## GeTe₄Y₄ (C2/m)
r2SCAN+rVV10 results
theoretical band gap: 0.00 eV

## NiTeO4 (P21/c)
r2SCAN+U and HSE06 results
electronic permittivity: 4.30
ionic permittivity: 7.06
refractive index: 2.07
birefringence: 0.090
reflectance below the gap: 0.122
electronic polarisability: 8.26 Å³ per formula unit

## Cr₃Ge (Pm3̄n), evaluated at temperature T = 600 K
r2SCAN meta-GGA results
frequency below which heat is carried (50%): 134 cm-1
frequency below which heat is carried (90%): 236 cm-1

## Al₂O₄Sr (C2)
r2SCAN meta-GGA results
refractive indices for light polarised (at θ = 32° from z and φ = 180° from x): 1.649
refractive indices for light polarised (along b): 1.658
refractive indices for light polarised (at θ = 58° from z and φ = 0° from x): 1.670
experiment: Al2O4Sr (P21): refractive index 1.649 (at 589 nm, least principal value)

## β-Fe₂Mo₃O₁₂
r2SCAN+U results
mean phonon frequency (Fe): 239 cm-1
mean phonon frequency (Mo): 304 cm-1
mean phonon frequency (O): 429 cm-1

## MgAl10O16 (R3m)
r2SCAN meta-GGA results
elastic constant (C11): 414 GPa
elastic constant (C12): 130 GPa
elastic constant (C13): 101 GPa
elastic constant (C33): 385 GPa
elastic constant (C44): 88.9 GPa
elastic constant (C14): -39.1 GPa

## Ag2TiO3 (C2/c)
r2SCAN meta-GGA results
energy above hull: 9 meV/atom
cohesive energy: 4.89 eV/atom
density: 6.48 g/cm³

## Gd₃La₁₃O₂₄ (C2), evaluated at temperature T = 300 K
r2SCAN meta-GGA results
lattice thermal conductivity within one 100 nm grain (a): 3.3 W/(m K)
lattice thermal conductivity within one 100 nm grain (b): 3.5 W/(m K)
lattice thermal conductivity within one 100 nm grain (c): 3.5 W/(m K)

## Tl3VSe4 (I-43m), electrons
r2SCAN + spin-orbit coupling results
Seebeck coefficient at 300 K (doping 1e+18 per cm³): -720 μV/K
Seebeck coefficient at 300 K (doping 1e+19 per cm³): -522 μV/K
Seebeck coefficient at 300 K (doping 1e+20 per cm³): -326 μV/K
Seebeck coefficient at 300 K (doping 1e+21 per cm³): -145 μV/K

## CrP₄ (C2/c)
r2SCAN meta-GGA results
mean phonon frequency: 321 cm-1
Debye temperature of the mean phonon frequency: 615 K
widest phonon gap: 41 cm-1
zero point energy: 59.6 meV/atom
isochoric specific heat at 298 K: 0.575 J/(g K)

## Cl₂MgO₈ (P2₁/c)
r2SCAN meta-GGA results
strongest infrared line: 1053 cm-1
strongest infrared line's intensity: 1336 km/mol
total infrared intensity: 5478 km/mol
highest polar longitudinal frequency: 1291 cm-1

## MgO₃Zr (R3̄)
r2SCAN meta-GGA results
highest phonon frequency: 738 cm-1
highest longitudinal phonon frequency at gamma: 738 cm-1
mean phonon frequency: 367 cm-1
Debye temperature of the mean phonon frequency: 704 K
widest phonon gap: 0 cm-1
zero point energy: 68.3 meV/atom

## Ba₂CaCr₂O₆ (I4/mmm)
r2SCAN+U results
rms displacement at 298 K (O, c): 0.089 Å
rms displacement at 298 K (O, perpendicular to c): 0.080 Å

## CuScHfS4 (Imma)
r2SCAN + spin-orbit coupling results
remark: The undoped crystal's own electrons and holes change the coefficient by 10 μV/K or more up to 10¹⁸ per cm³ at 300 K, up to 10¹⁹ at 600 K and up to 10²⁰ at 900 K, and the second set's often at heavier doping and lower temperature too. Those values, of which some even have their sign reversed, hang on the gap, and on giving electrons and holes the same relaxation time. r2SCAN usually makes a gap too narrow. HSE06 gives these bands a gap of 0.89 eV
undoped conductivity over relaxation time (c, 300 K): 0.033 ×10¹⁸ per Ω m s
undoped conductivity over relaxation time (c, 600 K): 0.54 ×10¹⁸ per Ω m s
undoped conductivity over relaxation time (c, 900 K): 1.7 ×10¹⁸ per Ω m s

## BBe₂F₂O₃Rb (R32), free holes
HSE06 + spin-orbit coupling results
Seebeck coefficient at 600 K (doping 1e+18 per cm³): 780 μV/K
Seebeck coefficient at 600 K (doping 1e+19 per cm³): 582 μV/K
Seebeck coefficient at 600 K (doping 1e+20 per cm³): 383 μV/K
Seebeck coefficient at 600 K (doping 1e+21 per cm³): 187 μV/K

## CuF₁₂Pt₂ (P1̄)
r2SCAN+rVV10 results
nearest neighbours (Pt–F): 1.86 Å
nearest neighbours (Cu–F): 1.92 Å